Computed values

formula; system; method; remark; result
anatase O2Ti; point defect Fe_{Ti}, lowest formation energy configuration for each q; HSE06; "the supercell may bias an open shell's anisotropy; not checked against measurements"; "thermodynamic transition level ε(-1/-2) relative to the valence band maximum under -2% biaxial strain in the (001) plane 3.926 eV; CTL (-1/-2) referenced to the valence band edge at -1% strain, uniaxial loading along [100] 3.737 eV"
CH4 on the bare nickel (111) surface; coverage 1.20 × 10¹⁴ cm⁻², molecular state; r2SCAN+rVV10; -; "surface deformation energy 0.00 eV; deformation energy of the adsorbate 0.00 eV; interaction energy between the deformed adsorbate and the deformed surface -0.17 eV; adsorption energy contribution from nonlocal vdW correlation -0.12 eV; ZPE change on adsorption 0.01 eV; highest harmonic wavenumber of the adsorbate 3133 cm^-1"
0.25 ML O(hcp)/Ru(0001)-(2×2); "surface Ru atom (bonded to O and 9 Ru, and to Zr of the adsorbate; 1.2 Å below the adsorbate-free surface's top heavy atom) beside intact adsorbed ZrCl4, θ = 0.99 nm⁻²"; r2SCAN ΔSCF on r2SCAN+rVV10 geometries; its lab check passed, but had no case like this; "Ru 3d5/2 XPS peak position on a Fermi-referenced binding-energy scale calibrated with one measured line 279.71 eV; ruthenium 3d5/2 core-electron binding energy shift (ΔCEBE) from the same level in the substrate -0.28 eV; Ru 3d5/2 XPS shift due to initial-state effects, measured from the substrate's own peak -0.31 eV; final-state term of ΔEB(Ru 3d5/2) relative to the substrate peak 0.03 eV"
one Na adatom on free-standing monolayer 1H-MoS2 with a 21.8° pentagon-heptagon tilt boundary containing S-S bonds; -; HSE06+rVV10 on r2SCAN+rVV10 geometries; the same calculation in r2SCAN+rVV10 missed its lab check; "E_ads at the most favorable site, referenced to the isolated atom, positive for binding 2.72 eV; transition-state energy relative to the isolated atom, for passage through the sheet 0.69 eV; energy at the most stable site relative to an adatom on the pristine sheet -1.25 eV; transition-state energy of through-layer migration, adatom on the pristine layer as reference 2.15 eV"
α-cristobalite SiO2(101) with 4.9 Cl per nm²; recoil ejection of O from the surface, kick along the outward normal to the O atom, which has 2 O-Si bonds to the surface and lies 1.87 Å below the highest atom, 1.63 nm² cell at 0 K, one trajectory after a recoil of 11.28 eV; r2SCAN molecular dynamics; -; "pull-back force on O at 4.75 fs 6.26 eV/Å; pull-back force on O at 10.37 fs 8.10 eV/Å; pull-back force on O at 18.59 fs 4.10 eV/Å; pull-back force on O at 28.8 fs 1.68 eV/Å; pull-back force on O at 45.35 fs 0.47 eV/Å; pull-back force on O at 66.35 fs 0.33 eV/Å"
Ti(CH2)(CH3)* → Ti(CH3)* + CH2* on TiSi(210) (Si-term., b < c < a); -; rev-vdW-DF2; -; "r(Ti···C) of the scissile bond in the transition structure 3.21 Å; ν‡ (magnitude of the imaginary frequency, fixed slab) 140 cm^-1; net atomic Bader charges summed over the adsorbate in the transition state -0.78 e; ZPE correction to Ea,fwd -0.02 eV"
one Mn atom on suspended single-layer h-BN with a 21.8° tilt GB made of 5-7 rings, N-N bonded; landing site when arriving from above, periodic 96-atom sheet; r2SCAN+rVV10; the cell has a second, opposite boundary; "energy of the highest occupied state referenced to the atom-side vacuum level -4.39 eV; lowest unoccupied molecular orbital (LUMO) energy with respect to the vacuum on the atom's side of the sheet -2.64 eV"
rutile TiO2 supercell (8 formula units) with 1 Al and 1 Ta substituting for Ti atoms; most stable candidate in the search, 0% biaxially strained (110) layer with monoclinic Cm symmetry; PBEsol; "not checked against measurements; for one orientation of the dopants"; "elastic strain energy relative to the stress-free state 0.0 meV per formula unit; average biaxial stress (+ tensile, − compressive) 0.0 GPa"
cubic O3Y2; point defect N_{O}, lowest formation energy configuration for each q; HSE06; "the supercell may bias an open shell's anisotropy; not checked against measurements"; "thermodynamic transition level ε(+2/0) relative to the valence band maximum at a hydrostatic volumetric strain of -1.5% 1.764 eV; thermodynamic transition level ε(+2/0) relative to the valence band maximum at a hydrostatic volumetric strain of +1.5% 1.801 eV; defect level (+2/0) above Ev with -2% biaxial strain in the (001) plane, in the energetically preferred orientation 1.824 eV; defect level (+2/0) above Ev with +2% biaxial strain in the (001) plane, in the energetically preferred orientation 1.816 eV; ε(+2/0) − E_VBM for the lowest-energy orientation under [110] uniaxial stress at -1% strain 1.801 eV; ε(+2/0) − E_VBM for the lowest-energy orientation under [110] uniaxial stress at +1% strain 1.788 eV"
gas-phase reaction GeMe3F → GeMe3 + F; -; a collision-limit estimate on r2SCAN-D4//PBE0-D3(BJ); not checked against measurements; "upper bound on log10(k∞/s⁻¹) at 200 °C -43.8; upper bound on log10(k∞/s⁻¹) at 300 °C -33.1; upper bound on log10(k∞/s⁻¹) at 400 °C -25.6"
underdense amorphous InGaZnO4 of density 4.75 g/cm³; "O atom (neighbours Ga at 1.84 Å (which has 3 O), Zn at 1.84 Å (3 O), In at 2.07 Å (5 O); 2.57 Å from the defect) at an O vacancy holding one H (charge +1; as H on metal; the missing O was bonded to 1 Ga and 3 Zn; nearest metals Ga at 1.7 Å, Zn at 2.0 Å, Zn at 2.3 Å, Zn at 2.6 Å and Ga at 3.8 Å)"; r2SCAN ΔSCF; "not checked against measurements; a learned potential made the glass; without the cell's charged background, about 0.2 eV higher per unit of positive charge"; oxygen 1s core-level binding energy minus its mean value in the film without defects 0.23 eV
amorphous phase of In-Ga-Zn-O with 2:1:1 cation stoichiometry; metal atom (of those within 4 Å) whose 1s level changes most at interstitial H (charge +1); r2SCAN ΔSCF; "not checked against measurements; a learned potential made the glass; without the cell's charged background, about 0.2 eV higher per unit of positive charge; some sites aren't minima in HSE06; some sites include a lasting rearrangement of the glass"; "Zn 2p binding energy minus its mean value in the defect-free film (averaged over 6 Zn sites) 0.28 eV; Zn 2p XPS binding-energy shift from the element's average in the defect-free film (lowest of 6 sites occupied by Zn) 0.09 eV; ΔBE(Zn 2p) relative to the Zn mean in the defect-free film (max of 6 Zn sites) 0.67 eV"